DFT results

Formula & Symmetry & Theory & Remark & Heat of formation [eV per atom] \\
\hline
monoclinic Ag$_2$In$_2$SeS$_3$ & No. 5 & PET-MAD-S 1.6 (machine-learned potential) & - & -0.6 \\
monoclinic NbTiO$_4$ (niobium titanium oxide) & No. 7 & DFT (PBE) & doubtful: it includes the strain energy of another functional's geometry & -2.7 \\
orthorhombic ZrNbTa$_2$Si$_4$ (zirconium niobium tantalum silicide) & No. 47 & DFT (PBE) & doubtful: it includes the strain energy of another functional's geometry & -0.3 \\
BAl5N5As & P3m1 & PET-MAD-S 1.6 (machine-learned potential) & doubtful: it includes the strain energy of another functional's geometry & -1.0 \\